First-principles data

According to r2SCAN, LuCuZnAs2 (P3m1, trigonal) has a B0 of 90 GPa.

At the r2SCAN level, Li3Rh (Pnma) shows a B0 of 41 GPa.

At the r2SCAN level, SrNiSi3 (I4mm, tetragonal) shows a B0 of 97 GPa.

According to r2SCAN, Sn17Ge6 (I-43m) has a B0 of 43 GPa.

According to r2SCAN, Ag2CdGeSe4 (I-4, tetragonal) has a B0 of 51 GPa.

According to r2SCAN+rVV10, KAu8Ga14 (I4/mmm, tetragonal) has a B0 of 85 GPa.

According to r2SCAN, L12 TaCo3 has a B0 of 251 GPa.

At the r2SCAN+rVV10 level, VTcTe (F-43m) shows a B0 of 174 GPa.

According to r2SCAN, Sn2GeTe3 (P31, trigonal) has a B0 of 30 GPa.

According to r2SCAN, Nb3Ge2 (P4/mbm, tetragonal) has a B0 of 187 GPa.

At the r2SCAN level, ZnGa2HfN4 (Pmn21, orthorhombic) shows a B0 of 175 GPa.

At the r2SCAN level, Zn8Si18O41(BO3)2 (P1, triclinic) shows a B0 of 39 GPa.

According to r2SCAN+rVV10, Sr3GeS2 (C2/m, monoclinic) has a B0 of 45 GPa.

At the r2SCAN level, Ga5N4 (P3m1, trigonal) shows a B0 of 162 GPa.

At the r2SCAN level, AgCuHgGaS4 (I-4) shows a B0 of 71 GPa.

At the r2SCAN+rVV10 level, Zn3Sn2P4Te (F222, orthorhombic) shows a B0 of 71 GPa.

At the r2SCAN+U level, CrRhMoO6 (P42nm, tetragonal) shows a B0 of 234 GPa.

According to r2SCAN, Zr2TiB6 (P6/mmm, hexagonal) has a B0 of 247 GPa.

According to r2SCAN, Ac2Ge2O7 (Fd-3m) has a B0 of 171 GPa.

At the r2SCAN level, HgGaAlGeAs4 (I-4, tetragonal) shows a B0 of 68 GPa.

According to r2SCAN, Co2InP (Pmmn, orthorhombic) has a B0 of 151 GPa.

According to r2SCAN, TiMo3N4 (Fmm2, orthorhombic) has a B0 of 356 GPa.

According to r2SCAN, layered perovskite neodymium dititanate has a B0 of 160 GPa.

At the r2SCAN level, MgZr2N3 (Immm) shows a B0 of 225 GPa.